Calculated properties

| Compound | Symmetry | Functional | Enthalpy of mixing ΔH_mix from the Imm2 end members Ga4AlAsP4 and Ga4InAsP4 [meV per atom] |
|---|---|---|---|
| Ga8AlInAs2P8 | C2 | GFN1-xTB (tight binding) | -20.04 |